1. Nb$_2$PdSe$_5$S (space group Cm): PET-MAD-S 1.6 (machine-learned potential) (remark: doubtful: it includes the strain energy of another functional's geometry) energy of mixing from PdNb2S6 and PdNb2Se6 in the C2/m structure -0.149 meV/atom